elementary step HCOOH* → HCO* + OH* over Mo(321) in the presence of 2.7 preadsorbed CH2CHCH2 species per nm², surface cell area 1.11 nm² by optB88-vdW//rev-vdW-DF2 (remark: the same calculation in rev-vdW-DF2 missed its lab check on clean surfaces' barriers) => activation barrier from the adsorbed reactant 0.22 eV, reverse activation barrier from the separately adsorbed products 1.69 eV, energy of the transition state less that on the clean surface, both relative to the gas 0.10 eV
isolated Al adatom on Cu(110) under 3% biaxial compressive strain by DFT (PBEsol) (remark: not checked against measurements; the adatom is metastable, as it's lower once it enters or rearranges the surface) => hopping diffusion barrier in the easiest direction 0.150 eV, hopping diffusion barrier in the second easiest direction 1.241 eV, barrier for exchange with a surface atom 0.150 eV
metal-insulator-metal stack (monoclinic HfO2(010), W(110) electrodes, O excess of 5.6 atoms/nm²), W atom (bonded to 1 H at 1.87 Å and 10 W at 2.61 to 3.27 Å; bonded to the added H; in the electrode's outer plane) at H on O's site (1.8 Å into the monoclinic HfO2(010) from the electrode's outer plane) in a stack by r2SCAN ΔSCF (remark: atoms' shifts narrowly missed their lab check; one small model of the interface; includes a wider rearrangement of the stack) => core-level W 4f binding-energy shift (relative to the same atom without the defect) -0.48 eV
interstitial N near the interface of SiO2 on Si3N4, 1.7 Å into the amorphous SiO2 from interface 1, bonded to 3 Si at charge +1, bonded to 2 Si at charge -3 by TASK (remark: one site in one model; a metastable level in HSE06; includes a wider rearrangement of the stack; the defect moves or rebonds away from this site; not converged with the cell's size; its depth differs with its charge; the same calculation in HSE06 missed its lab check) => transition level above valence band of amorphous Si3N4 (-1/-2) 0.81 eV, transition level above valence band of amorphous Si3N4 (-2/-3) 1.26 eV
bimolecular oxidative-addition reaction between Mo(CO)5(g) and GeH4(g) producing MoH(GeH3)(CO)5(g) by ωB97X-D3(BJ) (remark: a species has a lower, rearranged form) => Hirshfeld charge on the Mo in the product 0.18 e
amorphous HfO2 with 6.7 F per nm², ligand transfer F* + Al(C2H5)3 → C2H5* + AlF(C2H5)2, which hands C2H5 to a top Hf atom (originally bonded to 5 F and 1 O), 1.19 nm² cell by rev-vdW-DF2//r2SCAN+rVV10 (remark: r2SCAN+rVV10 missed its lab check on barriers; a higher saddle may lie on the way; a lower path may exist; a more strongly bound state lies off this path; one patch of a glass that a learned potential made; the barrier may be largely the molecule's release from another site; the surface is metastable, as it has a lower form) => overall barrier (largest rise from any state to a later one, desorption included) 1.57 eV
rhombohedral LaAlO3 (space group R-3c, #167), V_Al–N_O, charge +2, atom: O with 1 N at 1.28 Å and 4 La at 2.67 to 3.00 Å, 1.3 Å from the defect by r2SCAN ΔSCF (remark: such values missed their lab check; less sure, as charge may have moved towards the hole) => core-level O 1s binding-energy shift (relative to the perfect crystal) 3.61 eV, final-state (screening) part of the O 1s shift (relative to the perfect crystal) -0.51 eV
amorphous In-Ga-Zn oxide (In:Ga:Zn = 2:1:1), In atom (neighbours O at 2.11, 2.17, 2.17, 2.18 and 2.21 Å; nearest metal Ga at 3.11 Å; 2.64 Å from the defect) at an O vacancy with one H 3.4 Å away (charge 0; as H on metal; the missing O was bonded to 3 In and 1 Zn; the metals nearest to the vacant site are Ga at 1.7 Å, In at 1.8 Å, In at 2.3 Å, Zn at 2.9 Å and In at 3.6 Å) by DFT (r2SCAN) (remark: a learned potential made the glass; this form is never the stable one in HSE06) => net s spin on the atom (in its PAW sphere) 0.004 electrons, net p spin on the atom (in its PAW sphere) 0.003 electrons, net d spin on the atom (in its PAW sphere) 0.001 electrons
quartz (SiO2) (space group P3221, #154), Ag_Si defect, spin state with total moment 0 μB for defect charge -1 and 1 μB for defect charge -2 by DFT (r2SCAN) (remark: a lower electronic state was found; such values missed their lab check) => emission width at 0 K (electron capture at charge -1) 0.50 eV, emission width at 0 K (hole capture at charge -2) 0.50 eV
amorphous In-Ga-O with In:Ga = 1:1, O atom (neighbours Ga at 1.96 Å (which has 5 O), In at 2.17 Å (5 O), In at 2.19 Å (5 O), In at 2.37 Å (6 O); 2.93 Å from the defect) at interstitial H (charge -1; as H on metal; nearest metals In at 1.7 Å, Ga at 2.7 Å, In at 2.8 Å, Ga at 2.8 Å and Ga at 3.4 Å) by DFT (r2SCAN) (remark: such values missed their lab check; a learned potential made the glass; usually not the lowest form at this charge) => quadrupole coupling C_Q of ¹⁷O 3.63 MHz, field-gradient asymmetry η 0.53
InGaZnO4 (amorphous), O atom (bonded to 2 In and 2 Zn; to 3 In without the defect; 2.61 Å from the defect) at an O vacancy with one H 2.3 Å away (charge -1; as H on metal; the missing O was bonded to 3 In and 1 Ga; the metals nearest to the vacant site are In at 1.9 Å, In at 1.9 Å, Ga at 2.1 Å, In at 2.6 Å and Ga at 3.6 Å) by DFT (r2SCAN) (remark: not checked against measurements; a learned potential made the glass; it may ionize in a larger cell; metals trap two of the electrons, and in HSE06 such forms are almost never as stable as charge +1; without the cell's charged background, about 0.2 eV higher per unit of positive charge; with the core hole its sign may differ) => initial-state O 1s binding-energy shift (relative to its element's mean in the defect-free film) -0.32 eV, initial-state O 1s binding-energy shift (relative to the same atom without the defect) -0.04 eV
CNH* → NH* + C* on the (101) facet of θ-CuAl2, Al/Cu-terminated by r2SCAN+rVV10//rev-vdW-DF2 (remark: not checked against measurements; the surface itself rearranges) => reaction energy (each species adsorbed separately) -0.72 eV
2 H added to a Si vacancy near the interface of a-SiO2 deposited on a-InGaZnO4, at a depth of 1.8 Å in amorphous SiO2 from interface 1 by DFT (r2SCAN) (remark: one site in one model; includes a wider rearrangement of the stack; not checked against measurements) => binding energy (positive if bound) relative to 2 separate atoms of interstitial H 4.1 Å into the amorphous SiO2 (Fermi level at the VBM of amorphous InGaZnO4) 1.93 eV, binding energy (positive if bound) relative to 2 separate atoms of interstitial H 4.1 Å into the amorphous SiO2 (Fermi level at mid-gap of amorphous InGaZnO4) 3.12 eV
solid Bi(iPr)3, molecular crystal, space group Pc, 2 formula units per primitive cell by rev-vdW-DF2 (remark: this method missed its lab check on differences between like compounds; this functional's sublimation energies depend on the pseudopotentials) => sublimation enthalpy at 298 K 79.2 kJ/mol
the aqueous cleavage of the Si-H bond of SiH2(NH2)-H (a cluster model of hydrogen-rich nitride or polysilazane) by water, 3 further explicit waters, in pure water, associative path by ωB97M-V/SMD//B3LYP-D4 (remark: this method missed its lab check) => Gibbs energy of the reactant complex relative to the separated reactants (25 °C) 15.6 kJ/mol, Gibbs energy of the first transition state relative to the separated reactants (Si-O forms and 4 H transfers, 25 °C) 69.5 kJ/mol, Gibbs energy of the intermediate relative to the separated reactants (adduct, 25 °C) -12.1 kJ/mol, Gibbs energy of the second transition state relative to the separated reactants (Si-H breaks and 2 H transfers, 25 °C) 90.6 kJ/mol, Gibbs energy of the product complex relative to the separated reactants (25 °C) -92.3 kJ/mol
reconstructed F/NH-containing amorphous Si3N4 with 1.7 nm⁻² of N each substituted by 3 F, reaction N(surface) + 3 HF(g) → 3 F(surface) + NH3(g), 1.16 nm² surface cell by r2SCAN+rVV10 (remark: not checked against measurements; a rebuilt layer, which a real surface needn't reach; its edge-sharing tetrahedra may be unusually reactive; one patch of a glass that a learned potential made) => mean reaction energy (from zero up to this coverage) -4.87 eV, mean reaction energy (from 0.9 per nm² up to this coverage) -4.94 eV
NiSi2 (space group Fm-3m, #225), Ru_Si defect by optB86b-vdW on r2SCAN geometries (remark: not checked against measurements) => solution energy (against bulk Ru and bulk Si) 0.07 eV
WF6 adsorbed on bare rutile GeO2(110), coverage 0.93 per nm², intact by RPBE-D3//r2SCAN+rVV10 (remark: not checked against measurements; partly dissociated, with a bond stretched by over 18%; depends on the slab's thickness) => adsorption energy (negative if bound) -0.18 eV
isolated neutral La–Pb diatomic system, state: lowest found, energy reference: free atoms by scalar-relativistic CCSD(T) (remark: not checked against measurements) => interaction energy (1.1 Å apart) 252.5 eV
pristine α-Fe2O3(01-12), reaction Fe(OCH3)3* + 3 H* (on O) → Fe vacancy holding 3 H + Fe(OCH3)3(g) at a top Fe atom (originally bonded to 5 O), 1.35 nm² surface cell by rev-vdW-DF2//r2SCAN+rVV10 (remark: not checked against measurements) => desorption energy of the etch product 3.14 eV
In-Ga-Zn oxide (amorphous, 3:1:2 metal atomic ratio), O atom (bonded to 3 Ga; 2.86 Å from the defect) at interstitial H (charge -1; as a hydroxyl; nearest metals Ga at 2.3 Å, Zn at 2.6 Å, In at 2.7 Å, Ga at 2.8 Å and In at 2.8 Å) by DFT (r2SCAN) (remark: not checked against measurements; a learned potential made the glass; it may ionize in a larger cell; metals trap two of the electrons, and in HSE06 such forms are almost never as stable as charge +1; without the cell's charged background, about 0.2 eV higher per unit of positive charge; with the core hole its sign may differ) => initial-state O 1s binding-energy shift (relative to its element's mean in the defect-free film) 0.80 eV, initial-state O 1s binding-energy shift (relative to the same atom without the defect) -0.13 eV
interstitial molecular H2 in amorphous gallium zinc oxide (Ga:Zn = 1:5), mean over sites beside voids by DD-PBE0 + transition-state theory with r2SCAN prefactors (remark: a learned potential made the glass; not checked against measurements) => log10 of the lowest-barrier hop's rate per second (charge 0, H2 moves to another place, at 100 °C) 0.3, log10 of the lowest-barrier hop's rate per second (charge 0, H2 moves to another place, at 250 °C) 3.7, log10 of the lowest-barrier hop's rate per second (charge 0, H2 moves to another place, at 400 °C) 5.5
gaseous Ti(tBu)(OMe)3, name: (tert-butyl)trimethoxotitanium by ωB97X-D3(BJ) => zero-point energy 6.707 eV
orthorhombic (Pca2_1) Hf0.5Zr0.5O2(001) ferroelectric capacitor with Mo(110) electrodes at zero bias, 8 cation planes thick, ordered alloy, bcc Mo strained to fit the film, abrupt single-domain model, polarization counted from cubic fluorite, with 1/6 O added for each outermost cation at its top interface, at the bottom electrode by PBEsol with a finer k-mesh on r2SCAN+rVV10 geometries (remark: the same calculation in r2SCAN+rVV10 missed its lab check; includes any change in the interface's bonding) => change in the electron barrier on polarization switching (pointing away from the electrode minus toward it) -0.02 eV
transition state of the gas-phase ligand exchange MoCl5 + Al(N(CH3)2)3 → Mo(N(CH3)2)Cl4 + Al(N(CH3)2)2Cl, multiplicity 2, step 2 of 2 by ωB97X-D3(BJ) => Mo-Cl distance (bond that the reaction breaks) 3.26 Å, Mo-Cl Mayer bond order (bond that the reaction breaks) 0.20, Al-N distance (bond that the reaction breaks) 2.11 Å, Al-N Mayer bond order (bond that the reaction breaks) 0.40, Mo-N distance (bond that the reaction forms) 2.01 Å, Mo-N Mayer bond order (bond that the reaction forms) 0.83
Al(CH3)3* → Al(CH3)2* + CH3* on the Al/Rh-terminated RhAl(110) surface with 15.8 preadsorbed Al atoms/nm², surface cell area 1.01 nm² by harmonic transition-state theory on RPBE//rev-vdW-DF2 (remark: the surface itself rearranges) => log10 of the forward rate constant in s⁻¹ (200 °C) 12.6, log10 of the forward rate constant in s⁻¹ (300 °C) 12.7, log10 of the forward rate constant in s⁻¹ (400 °C) 12.7, log10 of the backward rate constant in s⁻¹ (300 °C, per site at unit coverages) 9.1, log10 of the reaction probability per collision from the gas (300 °C) -3.5
amorphous Ga-Zn-O with Ga:Zn = 2:1, Ga atom (bonded to 5 O; 3.92 Å from the defect) at an O vacancy holding one H (charge +1; as H on metal; the missing O was bonded to 2 Ga and 1 Zn; nearest metals Ga at 1.6 Å, Zn at 1.9 Å, Ga at 2.1 Å, Zn at 3.4 Å and Zn at 3.7 Å) by HSE06 on r2SCAN geometries (remark: such values missed their lab check; a learned potential made the glass) => quadrupole coupling C_Q of ⁷¹Ga -22.7 MHz
clean Si(001)-(2×1) surface, εxx = εyy = −3.0%, reaction Bi (adatom) + Si (top layer) → Bi (top layer) + Si (adatom) (an adatom's exchange into the top layer), 2.22 nm² surface cell by r2SCAN+rVV10 => zero-point correction to the activation barrier -0.04 eV, zero-point correction to the reaction energy -0.01 eV
amorphous In-Ga-Zn oxide (In:Ga:Zn = 4:1:1), O atom (bonded to 4 In; 3.89 Å from the defect) at two interstitial H from a split H2 (charge 0; as one H on metal and a hydroxyl; the metals nearest to either H are In at 1.8 Å, In at 2.6 Å, In at 2.6 Å, In at 2.6 Å and In at 2.7 Å) by LAK on r2SCAN geometries (remark: such values missed their lab check; a learned potential made the glass; the sign means little, as η is near 1) => quadrupole coupling C_Q of ¹⁷O -1.19 MHz
β-Ga2O3, Zn_Ga–Mg_Ga, lowest-energy configuration for each charge state by hybrid DFT (HSE06) (remark: the pair may not be bound; not checked against measurements) => relaxation volume (charge -2, Fermi level at the valence band top) 6.8 Å³, relaxation volume (charge -2, Fermi level at the conduction band bottom) -8.0 Å³, slope of the formation energy with tensile biaxial strain in the (001) plane (charge -2, Fermi level at the valence band top) -110 meV/%, slope of the formation energy with tensile strain under uniaxial stress along [100] (charge -2, Fermi level at the valence band top) -25 meV/%
zinc-blende ZnSe (space group F-43m, #216), Se_Zn defect, spin state with total moment 0 μB for defect charge 0 and 1 μB for defect charge -1 by DFT (r2SCAN) (remark: a lower electronic state was found; one vibration describes it poorly; such values missed their lab check) => Huang Rhys factor (charge 0, from the geometry of charge -1) 78, effective phonon energy (charge 0, along the 0/-1 configuration coordinate) 11 meV, effective phonon energy (charge -1, along the 0/-1 configuration coordinate) 10 meV, emission width at 0 K (hole capture at charge -1) 0.21 eV
the aqueous conversion of [Mn(NH3)5(H2O)]³⁺ (octahedral, quintet) to [Mn(NH3)5]³⁺ (square pyramidal, quintet), balanced by liquid water by r2SCAN-D4/SMD//B3LYP-D4 with no outer waters (remark: not checked against measurements) => standard Gibbs energy change at 25 °C 22.7 kJ/mol